{"formula": "Ru2Al3", "sg": "I4/mmm", "case": "neutral Al vacancy (next to 9 Al and 5 Ru), 45-atom cell", "xc": "LAK", "density of states within about 0.4 eV of the Fermi level [states/eV per atom]": 0.321}
{"formula": "B11 ZrAg", "sg": "P4/nmm, tetragonal", "case": "Au substituting for Ag, 1 in 16", "xc": "WC", "density of states within about 0.4 eV of the Fermi level [states/eV per atom]": 0.561}
{"formula": "monoclinic NiPt3Si4", "sg": "Pm, monoclinic", "xc": "r²SCAN", "density of states within about 0.4 eV of the Fermi level [states/eV per atom]": 0.258}
{"formula": "orthorhombic YIn3N4", "sg": "Pmmm, orthorhombic", "case": "Pb substituting for In (site 1 of 2), 8.33% Pb", "xc": "GGA-PBE", "density of states within about 0.4 eV of the Fermi level [states/eV per atom]": 0.081}
{"formula": "orthorhombic GaAlNAs", "sg": "Pmc2_1, orthorhombic", "case": "O substituting for N, 12.5% O", "xc": "GGA-PBE", "density of states within about 0.4 eV of the Fermi level [states/eV per atom]": 0.090}
{"formula": "orthorhombic HfB2", "sg": "Cmmm, orthorhombic", "xc": "RPBE", "density of states within about 0.4 eV of the Fermi level [states/eV per atom]": 0.092}
{"formula": "rhombohedral ZrNbCN", "sg": "R3m, rhombohedral", "case": "neutral Zr-on-Nb antisite defect, 28-atom cell", "xc": "r²SCAN", "density of states within about 0.4 eV of the Fermi level [states/eV per atom]": 0.296}
{"formula": "monoclinic PtNi3Si4", "sg": "Pm, monoclinic", "case": "neutral Pt-on-Ni antisite defect (site 3 of 3), 32-atom cell", "xc": "r²SCAN", "density of states within about 0.4 eV of the Fermi level [states/eV per atom]": 0.254}
{"formula": "ScBSe3", "sg": "I-4m2", "case": "Si substituting for B, under -1.5% of biaxial strain in the (001) plane (on the ordered crystal's own axes), 1 in 5", "xc": "GGA-PBE", "density of states within about 0.4 eV of the Fermi level [states/eV per atom]": 0.160}
{"formula": "ZnCuSi2O6", "sg": "Cm", "xc": "r²SCAN", "density of states within about 0.4 eV of the Fermi level [states/eV per atom]": 0.140, "spin polarisation near the Fermi level [%]": -85.51, "largest spin moment on one atom [μB]": 0.534}
{"formula": "famatinite Cu3SbS4", "sg": "I-42m", "case": "Cd substituting for Cu (site 1 of 2), 1 in 12", "xc": "r²SCAN", "density of states within about 0.4 eV of the Fermi level [states/eV per atom]": 0.277}
{"formula": "orthorhombic VW2N3", "sg": "Amm2, orthorhombic", "case": "neutral missing N atom (next to 6 W), 30-atom cell", "xc": "GGA-PBE", "density of states within about 0.4 eV of the Fermi level [states/eV per atom]": 0.406}
{"formula": "orthorhombic Pb2Si3Ge5", "sg": "Imm2, orthorhombic", "xc": "LAK", "density of states within about 0.4 eV of the Fermi level [states/eV per atom]": 0.061}
{"formula": "orthorhombic LiAgSnSbAs", "sg": "Pmm2, orthorhombic", "xc": "GGA-PBE", "density of states within about 0.4 eV of the Fermi level [states/eV per atom]": 0.228, "energy of mixing from LiAgSnSb2 and LiAgSnAs2 in the P-4m2 structure [meV/atom]": 10.41}
{"formula": "TiSeS", "sg": "P-3m1", "case": "Bi substituting for Se, 12.5% Bi", "xc": "PBE+D3(BJ)", "density of states within about 0.4 eV of the Fermi level [states/eV per atom]": 0.418}
{"formula": "trigonal Hf2S3Se", "sg": "P3m1, trigonal", "case": "neutral missing Se atom, 24-atom cell", "xc": "GGA-PBE", "remark": "doubtful", "density of states within about 0.4 eV of the Fermi level [states/eV per atom]": 0.273}